Computed values

Calculations on a surface Co atom (bonded to H and 9 Co, and to P of the adsorbate; 0.1 Å above the adsorbate-free surface's top heavy atom) beside intact adsorbed PH3 on clean Co(0001) (θ = 1.19 nm⁻²) with PBEsol ΔSCF on r²SCAN+rVV10 geometries (remark: its lab check passed, but had no case like this; at best metastable, as a reacted form is lower; about the mean of a spin-split line) yield a ΔBE(Co 2p3/2) vs. the substrate peak of 0.00 eV.
With r²SCAN + T-matrix and Boltzmann transport, we obtain for a substitutional selenium atom (SeSi) in diamond cubic silicon [Fd3̄m, #227] (charge state 0, 1×10²⁰ defects per cm³) (remark: this method missed its lab check; rough, as its electronic state depends on the k-points; sensitive to a small gap between the defect's levels) a lattice contribution to the thermal conductivity at 200 K of 94.3 W/m·K, a lattice contribution to the thermal conductivity at 400 K of 53.4 W/m·K and a lattice contribution to the thermal conductivity at 600 K of 38.4 W/m·K.
With RPBE on rescaled r²SCAN geometries, we obtain for an excess fluorine atom in a-Ti₄₂C₁₇N₄₁ (energetically most favourable site in one cell, with titanium neighbours 2.01, 2.07 and 2.26 Å away, ZPVE omitted) (remark: not checked against measurements; the glass itself settled at a site, which makes this unsure; a most stable site has a host atom moved to another place, and a lower one may have been missed; a learned potential made the glass) an incorporation energy per atom at the most stable site (F₂ gas reference) of -3.79 eV.
Calculations on W-site Pd in amorphous WSi₂ (site-averaged) with PBEsol on r²SCAN geometries (remark: not checked against measurements; a learned potential made the glass) yield an E_f of the substitutional defect relative to bulk Pd and bulk W of -0.08 eV.
With r²SCAN+rVV10, we obtain for the reaction O-H* + Si(NMe2)4 → O-Si(NMe2)3* + HNMe2 (first ligand exchange) on SiO₂(101) (α-cristobalite, 4.9 single silanols/nm²) (A_cell = 1.63 nm²) (remark: not checked against measurements) an adsorption energy prior to reaction (negative values indicate binding) of -1.02 eV, a reaction energy with reactants and products at infinite separation of -1.33 eV, a ΔE_rxn (separated reactants → separated products, best site found) of -1.41 eV, a relative energy of the adsorbed product state before desorption (separated reactants = 0) of -1.64 eV and an energy cost of releasing the product molecule from the surface into the gas phase of 0.31 eV.
Calculations on the gas-phase dissociation Nb(tBu)Cl4⁻ → NbCl4⁻ + tBu with ωB97M-V//ωB97X-D3(BJ) (remark: not checked against measurements) yield an energy of dissociation at 0 K of 1.39 eV.
Calculations on vacancy-assisted diffusion of substitutional fluorine on oxygen sites in cubic scandium oxide (path: the lowest for long-range travel, charge +3) with DFT-HSE06 (remark: the pair may not be bound; a rival form or path lies close; not checked against measurements) yield a minimum eigenvalue of ΔPij = Pij(saddle) − ⟨Pij(ground state)⟩, averaged over orientations, P being the elastic dipole tensor (positive for expansion) of 0.4 eV, an intermediate principal value of the saddle-point elastic dipole tensor relative to the orientation-averaged ground state (positive = expansive) of 4.4 eV and a largest eigenvalue of ΔPij = Pij(saddle) − ⟨Pij(ground state)⟩ averaged over orientations (positive for lattice expansion) of 7.7 eV.
With HSE06-D3(BJ) on r²SCAN+rVV10 geometries, we obtain for the system of one P atom and an unsupported 1H-WS₂ monolayer with one vacant S site in its upper face (remark: r2SCAN+rVV10 missed the one such barrier measured; bonds of the sheet break open; new bonds form within the sheet; a lower path may be missing; partly strain, at r2SCAN+rVV10's lattice constant) a TS energy for crossing the sheet (free-atom reference) of 1.65 eV and a ΔETS (permeation, pristine-sheet adatom reference) of 2.33 eV.